- amorphous-phase InGaZnO4, O atom (of those within 4 Å) whose 1s level changes most at an O vacancy (charge +2): LAK ΔSCF on r2SCAN geometries (remark: not checked against measurements; a learned potential made the glass; without the cell's charged background, about 0.2 eV higher per unit of positive charge; some sites include a lasting rearrangement of the glass) O 1s BE shift vs. the defect-free film's O mean (average of 64 sites) 0.39 eV, ΔBE(O 1s) relative to the O mean in the defect-free film (min of 64 sites) -0.64 eV, highest of 64 site-resolved oxygen 1s binding-energy shifts, with the oxygen mean in the defect-free film taken as zero 1.27 eV, O 1s XPS binding energy shift from the oxygen average of the defect-free film, mean of the 3 sites coordinated to 2 Ga and 2 Zn 0.43 eV, O 1s XPS binding energy shift from the oxygen average of the defect-free film, mean of the 4 sites coordinated to 2 In and 1 Ga 0.25 eV, O 1s ⟨ΔE_b⟩ over the 9 sites with bonds to 2 In, 1 Ga and 1 Zn (zero at the mean O binding energy of the film without defects) 0.44 eV
- α-cristobalite SiO2(101) with 4.9 single silanols per nm², O atom (in BClHO; bonded to H and B; accepting an H bond from O, donating an H bond to O) of the adsorbed product of the step O-BCl2* + H2O → O-BCl(OH)* + HCl (earlier: BCl3 binds at O-H and loses Cl as HCl), coverage 0.61 per nm²: PBEsol ΔSCF on r2SCAN+rVV10 geometries (remark: not checked against measurements; the product may have lower forms) O 1s core-level shift with respect to O bound to 2 H atoms in gaseous H2O -1.15 eV